α-AlF3(01-12) at its sixfold site, reaction Al* + 3 F* + H(Me2amd)(g) → Al vacancy + AlF2(Me2amd)(g) + HF(g) (Me2amd = N,N'-dimethylacetamidinate) at a top Al atom (originally bonded to 6 F), 1.92 nm² cell / ωB97M-V//r²SCAN+rVV10 (remark: r2SCAN+rVV10 missed its lab check on which materials etch) / overall reaction energy per removed atom 5.13 eV